DFT results

| Formula | Symmetry | Case | Functional | Result |
|---|---|---|---|---|
| TiNbGa2 | Pmmm | -0.75% biaxial strain in the (001) plane | LDA | longest distance from Ga to its first shell of neighbours 2.855 Å; strain normal to the (001) plane 0.552 % |
| ScInGaN3 | Imm2 | - | PBEsol | longest distance from Ga to its first shell of neighbours 1.990 Å |